PBEsol gives BaAuGa3 [I4mm] an elastic stiffness c33 of 101.3 GPa, an elastic stiffness c44 of 39.52 GPa, a Poisson's ratio (Voigt–Reuss–Hill average) of 0.288, an aggregate compressional wave velocity V_P of 3.618 km s⁻¹, a polycrystalline transverse sound velocity of 1.975 km s⁻¹ and a θ_D^el of 234.1 K.